First-principles data

r2SCAN predicts that a mercury-on-lithium substitution (Hg_Li) in tetragonal VLiN2 in I-42d, No. 122 (site fraction 1/8) has a unit-cell edge length a of 4.674 Å, a c of 8.482 Å, an average distance from the dopant site to its 4 nearest neighbors of 2.240 Å and a per-atom volume change ΔV/V0 of 3.063 %.
PBEsol predicts that an iridium-on-rhodium substitution (IrRh) in cubic RhAgCaH6 in F-43m, No. 216 (site fraction 1/4) has a substitutional energy of -0.3 eV.